First-principles data

compound  symmetry  method  remark  result
Rb2ZnGeSe4  I-42m  r²SCAN+rVV10  -  highest phonon frequency 297 cm-1; highest longitudinal phonon frequency at gamma 297 cm-1; mean phonon frequency 131 cm-1; Debye temperature of the mean phonon frequency 251 K; widest phonon gap 35 cm-1; zero point energy 24.3 meV/atom
TaCuAg2Te4  P-42m, tetragonal  r²SCAN+rVV10  without LO-TO splitting  top optical phonon 210 cm⁻¹
half-Heusler FeTaSb  -  r²SCAN  -  highest mode slope 2.6 cm-1/GPa; highest mode Gruneisen parameter 1.80; least Gruneisen parameter of modes from 50 cm-1 1.8; bulk modulus 190 GPa
FeLi4SbO6  C2, monoclinic  r²SCAN+U  -  mean on site force constant (Li) 49 N/m; mean on site force constant (Fe) 273 N/m; mean on site force constant (Sb) 629 N/m; mean on site force constant (O) 200 N/m